Simulation summary

Crystal; System; Theory; Remark; Result
gaseous Ru(dmbd); name: (2,3-dimethylbutadiene)ruthenium; PBE0-D3(BJ)//ωB97X-D3(BJ); not checked against measurements; "vertical ionization energy 6.10 eV; ionization energy (adiabatic) 5.99 eV; electron affinity (vertical) 0.34 eV; electron affinity (adiabatic) 0.38 eV; vertical detachment energy of the anion 0.36 eV"
gaseous Al(OAc)2; name: bis(acetato)aluminium; r2SCAN-D4//ωB97X-D3(BJ); not checked against measurements; "vertical ionization energy 7.13 eV; ionization energy (adiabatic) 5.53 eV; electron affinity (vertical) 0.24 eV; adiabatic electron affinity (anion optimises to a rearranged structure) 0.92 eV; vertical detachment energy (VDE) of the structurally rearranged anion 2.67 eV"
gaseous MoCl5(SMe); name: pentachloro(methanethiolato)molybdenum; B2GP-PLYP-D3(BJ)//ωB97X-D3(BJ); not checked against measurements; "vertical ionization energy 8.43 eV; adiabatic IE with rearrangement upon ionization 7.80 eV; electron affinity (vertical) 3.14 eV"
gaseous GeFCl3; name: trichlorofluorogermane; ωB97M-V//ωB97X-D3(BJ); -; vertical ionization energy 12.32 eV
gaseous Ru(acac)2(CO)2; name: bis(acetylacetonato)dicarbonylruthenium; PBE0-D3(BJ)//ωB97X-D3(BJ); not checked against measurements; "vertical ionization energy 7.62 eV; ionization energy (adiabatic) 7.30 eV; electron affinity (adiabatic) 0.82 eV; vertical detachment energy of the anion 2.44 eV"
gaseous RhF2(OH); name: difluoro(hydroxo)rhodium; r2SCAN-D4//ωB97X-D3(BJ); not checked against measurements; "vertical ionization energy 10.44 eV; electron affinity (vertical) 2.16 eV; electron affinity (adiabatic) 2.66 eV; vertical detachment energy of the anion 3.15 eV"
gaseous NHF; name: fluorohydridonitrogen; ωB97M-V//ωB97X-D3(BJ); not checked against measurements; "vertical ionization energy 12.05 eV; electron affinity (vertical) 0.47 eV; AEA to a weakly bound anionic complex of fragments 1.19 eV; E(neutral) − E(anion) at the optimised anion geometry (weakly bound fragments) 4.07 eV"
gaseous Hf(SH)4; name: tetrakis(sulfanyl)hafnium; B2GP-PLYP-D3(BJ)//ωB97X-D3(BJ); not checked against measurements; "vertical ionization energy 9.77 eV; ionization energy (adiabatic) 9.13 eV; electron affinity (vertical) 0.53 eV; electron affinity (adiabatic) 1.11 eV; vertical detachment energy of the anion 1.51 eV"
gaseous Se(OH)2; name: dihydroxoselenium; PBE0-D3(BJ)//ωB97X-D3(BJ); not checked against measurements; "vertical ionization energy 9.10 eV; ionization energy (adiabatic) 8.67 eV; electron affinity (adiabatic) 0.72 eV; vertical detachment energy of the anion 2.60 eV"
gaseous NbCl5(OH2); name: aquapentachloroniobium; PBE0-D3(BJ)//ωB97X-D3(BJ); not checked against measurements; "vertical ionization energy 10.28 eV; ionization energy (adiabatic) 9.59 eV; electron affinity (vertical) 2.59 eV; electron affinity (adiabatic) 3.02 eV; vertical detachment energy of the anion 3.32 eV"
gaseous P(vinyl)3; name: trivinylphosphine; CCSD(T)//ωB97X-D3(BJ); not checked against measurements; "vertical ionization energy 8.36 eV; ionization energy (adiabatic) 7.67 eV"
gaseous MoF3; name: molybdenum trifluoride; PBE0-D3(BJ)//ωB97X-D3(BJ); not checked against measurements; "vertical ionization energy 9.96 eV; ionization energy (adiabatic) 9.53 eV; electron affinity (vertical) 0.91 eV"
gaseous YCl3(SMe2); name: trichloro(dimethyl sulfide)yttrium; PBE0-D3(BJ)//ωB97X-D3(BJ); not checked against measurements; "vertical ionization energy 10.19 eV; ionization energy (adiabatic) 9.13 eV; AEA to a weakly bound anionic complex of fragments 1.22 eV"
gaseous CHClI; name: chloroiodomethyl radical; r2SCAN-D4//ωB97X-D3(BJ); not checked against measurements; "vertical ionization energy 8.15 eV; electron affinity (vertical) 0.42 eV; electron affinity (adiabatic) 1.53 eV; vertical detachment energy of the anion 2.42 eV"
gaseous P(OEt); name: ethoxophosphorus; ωB97M-V//ωB97X-D3(BJ); not checked against measurements; "vertical ionization energy 8.00 eV; ionization energy (adiabatic) 7.60 eV; electron affinity (vertical) 0.55 eV; electron affinity (adiabatic) 0.70 eV; vertical detachment energy of the anion 0.82 eV"
gaseous RuCp(CO)2; name: dicarbonyl(cyclopentadienyl)ruthenium; B2GP-PLYP-D3(BJ)//ωB97X-D3(BJ); not checked against measurements; "vertical ionization energy 7.18 eV; ionization energy (adiabatic) 6.89 eV; electron affinity (vertical) 1.66 eV; electron affinity (adiabatic) 2.15 eV; vertical detachment energy of the anion 2.62 eV"
gaseous CF3C≡CH; name: 3,3,3-trifluoropropyne; B2GP-PLYP-D3(BJ)//ωB97X-D3(BJ); -; "vertical ionization energy 12.14 eV; ionization energy (adiabatic) 11.79 eV"
gaseous CF3I; name: trifluoroiodomethane; PBE0-D3(BJ)//ωB97X-D3(BJ); -; "vertical ionization energy 10.41 eV; ionization energy (adiabatic) 10.10 eV"
gaseous B(OMe)3; name: trimethoxyborane; CCSD(T)//ωB97X-D3(BJ); not checked against measurements; "vertical ionization energy 10.74 eV; ionization energy (adiabatic) 10.22 eV"
gaseous GaMe2(vinyl); name: dimethyl(vinyl)gallium; B2GP-PLYP-D3(BJ)//ωB97X-D3(BJ); not checked against measurements; "vertical ionization energy 9.58 eV; ionization energy (adiabatic) 8.58 eV"
gaseous Mo(iPrCp)2H; name: hydridobis(isopropylcyclopentadienyl)molybdenum; B2GP-PLYP-D3(BJ)//ωB97X-D3(BJ); not checked against measurements; "vertical ionization energy 5.97 eV; electron affinity (vertical) 0.70 eV; electron affinity (adiabatic) 0.94 eV; vertical detachment energy of the anion 0.98 eV"
gaseous Mg(O2CH)2; name: bis(formato)magnesium; r2SCAN-D4//ωB97X-D3(BJ); "not checked against measurements; an electronic state is unsure"; vertical ionization energy 10.59 eV
gaseous AsClBr2; name: dibromochloroarsine; CCSD(T)//ωB97X-D3(BJ); -; vertical ionization energy 10.25 eV
gaseous TiCl3(NC4H8); name: trichloro(pyrrolidino)titanium; r2SCAN-D4//ωB97X-D3(BJ); not checked against measurements; "vertical ionization energy 8.77 eV; electron affinity (vertical) 1.15 eV; electron affinity (adiabatic) 1.71 eV; vertical detachment energy of the anion 2.08 eV"